Calculated properties

[r2SCAN meta-GGA] intermetallic HfTiCu (space group P6_3/mmc), (10-10) surface plane: vacuum work function = 3.7 eV
[r2SCAN meta-GGA] intermetallic Ni4Pt7 (space group P-1), (112) surface plane: vacuum work function = 5.3 eV
[r2SCAN meta-GGA] platinum silicide PtSi2 (space group Cmce), (110) surface plane: vacuum work function = 4.8 eV
[r2SCAN meta-GGA] D03 CoFe3, (211) surface plane: vacuum work function = 4.2 eV
[r2SCAN+rVV10] PtAg2 (space group Cmcm), (001) surface: vacuum work function = 4.8 eV
[r2SCAN meta-GGA] ordered Ta0.4Nb0.6Re (space group P4/mmm), (001) surface plane: vacuum work function = 3.3 eV
[r2SCAN meta-GGA] Mo2P (space group Pnma), (010) surface: vacuum work function = 4.1 eV
[r2SCAN meta-GGA] terbium iron phosphide TbFe4P12 (space group Im-3), (310) surface plane, non-spin-polarized: vacuum work function = 4.2 eV
[r2SCAN meta-GGA] V2PaSi2C (space group I4/mmm), (001) surface plane: vacuum work function = 4.9 eV
[r2SCAN meta-GGA] titanium germanide TiGe (space group Pnma), (210) surface plane: vacuum work function = 4.3 eV
[r2SCAN meta-GGA] B82-Zr2Al (space group P63/mmc), (11-24) surface: vacuum work function = 3.7 eV
[r2SCAN meta-GGA] calcium lanthanum germanide Ca2La3Ge3 (space group P6_3/mcm), (10-12) surface plane: vacuum work function = 3.1 eV